| Compound | Case | Functional | Remark | Result |
|---|---|---|---|---|
| O vacancy with added F near the interface of HfO2/SiO2 on Si0.75Ge0.25(001) strained to Si | 0.1 Å into the amorphous SiO2 from interface 1, the upper (001) face of Si0.75Ge0.25 against SiO2 | HSE06 | one site in one model | net spin magnetic moment in charge state 0 1 μB; shortest interatomic distance from the F atom to a bonded neighbour, Si, charge state 0 1.618 Å; IAO charge on the fluorine atom (q = 0) -0.55 e; Hirshfeld spin population of the most spin-polarized atom, Si, charge state 0 0.47 μB |
| an intermediate of the gas-phase ligand exchange GaF3 + AlH3 → GaHF2 + AlH2F | singlet, with both the old and the new bonds | PW6B95-D3(BJ)//ωB97X-D3(BJ) | not checked against measurements | ΔH(298 K) relative to separated reactants -198.2 kJ/mol |